compound  system  theory  remark  log10 of the reaction probability per collision from the gas (300 °C, if the layer doesn't block it)
reaction Ir(MeCp)(cod)* → Ir(MeCp)* + cod* on Ir(211) precovered with 7.7 NH per nm²  1.82 nm² cell, cod: 1,5-cyclooctadiene  harmonic transition-state theory on RPBE//rev-vdW-DF2  DFT didn't follow the whole path; may be too fast, as any rise to the separated fragments isn't counted  -27.4
CH₃CH₂I* → C₂H₅* + I* on Mo(110) already carrying 3.6 × 10¹⁴ PF₃/cm²  surface cell area 1.12 nm²  harmonic transition-state theory on optB88-vdW//rev-vdW-DF2  the same calculation in rev-vdW-DF2 missed its lab check on clean surfaces' barriers; any barrier to entering the layer is left out; further bonds break past the saddle  0.0